{"formula": "m-HfO2(-111) surface, modified from bare by replacing O with 2 Cl (0.8 nm⁻²)", "case": "recoil ejection of HfCl from the surface, 19.6 eV outward normal kick, whole HfCl moiety with shared ligands, anchored by 5 Hf-O, 1 Hf-Cl and 1 Cl-Hf bonds, Hf 1.77 Å below the highest atom, 1.31 nm² cell, 0 K, 1 trajectory", "xc": "r²SCAN molecular dynamics", "remark": "may be off, as the trajectory didn't conserve energy well", "polar ejection angle θ of HfCl2O at the moment of escape [°]": 44, "lateral kinetic energy of HfCl2O as it clears the surface [eV]": 0.73, "internal kinetic energy of HfCl2O at the moment of escape [eV]": 2.96, "E_kin of the slab at the instant the ejected HfCl2O clears the surface [eV]": 2.39, "maximum atomic displacement in the slab as the HfCl2O clears the surface [angstrom]": 1.05}